formula, symmetry, method, energy of mixing from Ag2GeS2Te and Cu2GeS2Te in the Imm2 structure [meV/atom]
triclinic CuAgGeS2Te, P1, PBE0-1/3+SOC, -0.812